Computed values

ZnTe [P63mc] (started as P63mc (form 2)) was studied in PBEsol+D3, where its ΔE relative to P63mc (form 1) equals -0.080 meV atom⁻¹. wurtzite zinc selenide (initially wurtzite) was studied in PBEsol, where its ΔE relative to P63mc (form 1) equals 2.94 meV atom⁻¹.